According to rev-vdW-DF2, atomic O on Cp-precovered Ru(0001) (1.3 Cp/nm²) (1.59 nm² cell) (remark: this method missed its lab check on clean surfaces; the clean surface's cell may differ in width) has a change in adsorption energy from the clean surface (positive if weaker) of 0.02 eV.